First-principles data

r2SCAN+U predicts that Mn24ZrSi7O32F16 in Cm has a compression modulus of 113 GPa. r2SCAN meta-GGA predicts that B4PF9 in Pnma has a compression modulus of 7 GPa. r2SCAN meta-GGA predicts that CoTe7Se8O32 in P1 has a compression modulus of 33 GPa. r2SCAN meta-GGA gives Hf2FeSi2 in C2/m a compression modulus of 154 GPa. r2SCAN meta-GGA predicts that LiBiSiO4 in Pna2_1 has a compression modulus of 70 GPa. DFT-LDA predicts that DyCr4Al8 in I4/mmm has a compression modulus of 137 GPa. r2SCAN meta-GGA predicts that D022 VPt3 in I4/mmm has a compression modulus of 256 GPa. r2SCAN meta-GGA predicts that NdMgCu4 in F-43m has a compression modulus of 95 GPa. r2SCAN+U+rVV10 predicts that VMoO5 in P4/n has a compression modulus of 38 GPa. r2SCAN meta-GGA predicts that AgGe32Si31 in P-43m has a compression modulus of 82 GPa. r2SCAN meta-GGA predicts that alpha-LiSiON has a compression modulus of 112 GPa. r2SCAN meta-GGA gives CsN3O4 in Pca2_1 a compression modulus of 14 GPa. r2SCAN meta-GGA gives BaCu3Si2 in C2/m a compression modulus of 67 GPa. DFT (PBEsol) gives Sc5Ru4Au in P4/mmm a compression modulus of 148 GPa. r2SCAN+rVV10 gives Rb2AgTaS4 in Fddd a compression modulus of 20 GPa. r2SCAN meta-GGA gives TaAuBe in Pnma a compression modulus of 205 GPa. r2SCAN meta-GGA gives Pd3CdPbS2 in R-3m a compression modulus of 66 GPa. r2SCAN+rVV10 gives Cu2HgSiS4 in Pmn21 a compression modulus of 84 GPa. DFT (PBEsol) gives Pr2Ni3Ge5 in Ibam a compression modulus of 117 GPa. DFT (PBEsol) gives Ti4BN2 in Cmcm a compression modulus of 236 GPa. r2SCAN+D4 predicts that CdSiAsP in I2_12_12_1 has a compression modulus of 77 GPa. r2SCAN meta-GGA predicts that Ti3Nb2B6 in Cmmm has a compression modulus of 248 GPa. r2SCAN meta-GGA predicts that CdThMo3O12 in P6_3/m has a compression modulus of 37 GPa. r2SCAN meta-GGA predicts that AgBe15Ge16P32 in P-4 has a compression modulus of 90 GPa.